Calculated properties

Crystal & Space group & Case & Method & Mean atomic volume [A^3/atom] \\
\hline
LuNi₂B₂C & #139 & 4 GPa & PBE & 10 \\
CdMgTe₂ & #156 & - & PBEsol & 34 \\
GePbCSn & #156 & - & PBEsol & 23 \\
Na₂HCl & #166 & - & LDA & 17 \\